First-principles data

Formula	Symmetry	Case	Method	Remark	Result
TiNbGe	I4/mmm, No. 139	(100) face, 11.2 Å film	DFT-HSE06	doubtful: it includes the strain energy of another functional's geometry	surface energy 2.34 J/m2
TiTa2NbC4	I-4m2	-	DFT-r2SCAN	-	lattice constant a 4.440 Å; lattice constant c 8.864 Å; density 10.47 g/cm³; mean distance to the nearest neighbour 2.203 Å; shortest distance between two atoms 2.195 Å